Computed values

When a surface Zr atom (bonded to 6 O, and to Cl of the adsorbate; 1.4 Å below the adsorbate-free surface's top heavy atom; one of 4 alike) beside intact adsorbed HfCl4 on pristine monoclinic ZrO2(-111) (coverage 0.75 per nm²) is calculated with r2SCAN ΔSCF on r2SCAN+rVV10 geometries (remark: its lab check passed, but had no case like this; partly dissociated, with a bond stretched by over 18%; its calibration, in a metal, may not carry over; less sure for a transition metal in a compound), the BE(Zr 3d5/2) relative to E_vac of the surface prior to adsorption (single-line experimental calibration) is 186.73 eV.